AlGa5As2Sb4 (No. 5) (on the lattice of Ga5AlP2Sb4) was studied in r2SCAN meta-GGA, where its mean distance to the nearest neighbour equals 2.502 Å and its mean distance from the As site to its 4 nearest neighbours equals 2.452 Å.
Within r2SCAN+D3(BJ), ZrTiTe4 (P2/m) (+2.4% biaxial strain in the (100) plane, other dimensions held) is found to have a mean distance to the nearest neighbour of 2.826 Å, a shortest distance from Zr to its first shell of neighbours of 2.898 Å and a longest distance from Zr to its first shell of neighbours of 2.903 Å.
CdTeMoO6 (No. 18) (on the lattice of CoTeMoO6) was studied in r2SCAN+rVV10, where its mean distance to the nearest neighbour equals 1.855 Å and its mean distance from the Cd site to its 6 nearest neighbours equals 2.301 Å.
AlCu6Zr (No. 123) (on the lattice of ZrPt6Al) was studied in r2SCAN meta-GGA, where its mean distance to the nearest neighbour equals 2.738 Å and its mean distance from the Cu site to its 12 nearest neighbours equals 2.800 Å.